Simulation summary

compound & symmetry & system & functional & remark & result \\
\hline
rhombohedral silver fulminate (AgNCO) & - & Hg incorporated on the Ag sublattice (Hg$_\text{Ag}$), 1 in 6 & DFT-r2SCAN & - & substitution energy 1.04 eV \\
chalcopyrite-type ZnGeP$_{2}$ & - & Nb incorporated on the Ge sublattice (Nb$_\text{Ge}$), 1 in 8 & r2SCAN+rVV10 & - & substitution energy 0.57 eV \\
KNaPdSe$_{2}$ & Cmc2$_{1}$, #36 & (110) surface plane, 7.1 Å film & DFT-PBEsol & - & ionization energy 3.77 eV \\
ScIn$_{5}$N$_{6}$ & P3m1, #156 & neutral In vacancy defect (Vac$_\text{In}$) (site 5 of 5), 36-atom cell & MVS & - & total magnetic moment per cell 2.904 μ_B; maximum spin magnetic moment on a single atom 0.580 μ_B \\
CaLaN$_{4}$ & C2, #5 & - & DFT-r2SCAN & - & density of states within about 0.4 eV of the Fermi energy 0.454 states/eV per atom \\
Sn2Si3 & Cm & In substituting for Sn (site 1 of 4), 1 in 12 & HSE03 & - & density of states within about 0.4 eV of the Fermi energy 0.075 states/eV per atom \\
TaMo$_{5}$ & P$\bar{3}$m1, #164 & (10$\bar{1}$0) surface plane, 11.6 Å film & DFT-r2SCAN & - & density of states within about 0.2 eV of the Fermi energy 0.666 states/eV per atom \\
Y3CBi & P4/mbm & (101) surface, 7.9 Å film & vdW-DF-C09 & - & E$_{vac}$ − E$_{F}$ 2.20 eV \\
Zr$_{4}$GaSi & I422, #97 & neutral Zr self-interstitial (Zr$_\text{i}$), 24-atom cell, from the pure elements & DFT-PBEsol & - & formation energy E$_{f}$ 4.83 eV \\
Gd$_{2}$CoAl$_{4}$Ge$_{2}$ & I4/mmm, #139 & (101) surface plane, 8.0 Å film & vdW-DF2 & doubtful: it includes the strain energy of another functional's geometry & specific surface energy 1.04 J m-2 \\
Sr2SnO4 & P42/ncm & W substituting for Sn, 1 in 4 & r2SCAN+rVV10 & - & total magnetic moment per cell 2 μ_B; maximum spin magnetic moment on a single atom 1.010 μ_B \\
Ba$_{2}$YbNbO$_{6}$ & Fm$\bar{3}$m, #225 & N incorporated on the O sublattice (N$_\text{O}$), 1 in 18 & SevenNet-l3i5 (machine-learned potential) & - & substitution energy 4.50 eV \\
Pb3O4 & Pbam & Hf substituting for Pb (site 1 of 2), 1 in 12 & DFT-r2SCAN & doubtful & substitution energy -7.65 eV \\
TlSnGaF$_{6}$ & P3, #143 & - & DFT-PBEsol & - & theoretical width of the largest electronic gap close to E$_{F}$ 3.972 eV; theoretical energy gap between occupied and unoccupied states 3.972 eV \\
Pd4Si & Fdd2 & - & DFT-HSE06 & - & E$_{f}$ -0.57 eV/atom \\
Y$_{3}$Zn$_{2}$Al$_{3}$ & Cmcm, #63 & - & DFT-HSE06 & - & density of states within about 0.4 eV of the Fermi energy 0.538 states/eV per atom \\
ordered W$_{0.125}$Mo$_{0.875}$ & R$\bar{3}$m, #166 & Nb incorporated on the Mo sublattice (Nb$_\text{Mo}$) (site 1 of 3), 1 in 28 & DFT-PBEsol & - & substitution energy -0.39 eV \\
FrCrSe2 & R3m & (11-20) surface, 3.9 Å film & DFT-r2SCAN & - & magnetic moment per atom 0.75 μ_B/atom \\
Zr$_{2}$IrNi$_{3}$Si$_{4}$ & P$\bar{4}$m2, #115 & neutral Ir vacancy defect (Vac$_\text{Ir}$), 40-atom cell, from the pure elements & SOGGA & doubtful: it includes the strain energy of another functional's geometry & formation energy E$_{f}$ 2.26 eV \\
BeNa$_{2}$SiSe$_{4}$ & I$\bar{4}$, #82 & - & MVS & - & harmonic average of the effective mass of holes over crystal directions 0.595 m0 \\
Fe$_{2}$NiGa & I4/mmm, #139 & Hg incorporated on the Ga sublattice (Hg$_\text{Ga}$), 1 in 9 & PET-OMat-S (machine-learned potential) & - & substitution energy 1.99 eV \\
Li$_{2}$S & P6$_{3}$/mmc, #194 & - & HSE06@PBE & - & theoretical direct band gap 4.642 eV \\
GeO$_{2}$ & C2/m, #12 & (001) surface plane, 19.6 Å film & DFT-HSE06 & - & CBM depth below vacuum 5.13 eV \\
NaMgCuF$_{6}$ & P312, #149 & neutral interstitial H (H$_\text{i}$), 27-atom cell, from the pure elements & DFT-PBEsol & - & formation energy E$_{f}$ -1.85 eV \\
Ti$_{4}$Rh$_{3}$ & R$\bar{3}$, #148 & neutral Ti vacancy defect (Vac$_\text{Ti}$) (next to 7 Rh and 1 Ti), 28-atom cell, Rh-rich & DFT-PBEsol & - & formation energy E$_{f}$ 0.93 eV \\
Co2Pt3 & I4/mmm & - & DFT-HSE06 & - & density of states within about 0.4 eV of the Fermi energy 0.313 states/eV per atom; spin polarisation of the electronic states near the Fermi level -27.25 %; maximum spin magnetic moment on a single atom 2.409 μ_B \\
Hf$_{5}$C$_{4}$N & I4/m, #87 & (001) surface plane, 9.2 Å film & DFT-HSE06 & - & E$_{vac}$ − E$_{F}$ 3.48 eV \\
SrLaPt$_{2}$P$_{2}$ & P$\bar{3}$m1, #164 & neutral Pt vacancy defect (Vac$_\text{Pt}$), 24-atom cell, from the pure elements & DFT-PBEsol & - & formation energy E$_{f}$ 1.53 eV \\
Y$_{2}$InN & Cmcm, #63 & (001) surface plane, 4.8 Å film & DFT-PBEsol & - & specific surface energy 1.08 J m-2 \\
CaLaAgTe3 & P21/m & (110) surface, 7.7 Å film & DFT-PBEsol & - & specific surface energy 0.56 J m-2 \\
SrPtGa3 & I4mm & Zn substituting for Pt, 1 in 5 & r2SCAN+SOC & - & density of states within about 0.4 eV of the Fermi energy 0.384 states/eV per atom \\
ZrCoNiZn & F$\bar{4}$3m, #216 & (110) surface plane, 6.3 Å film & DFT-r2SCAN & - & E$_{vac}$ − E$_{F}$ 4.15 eV \\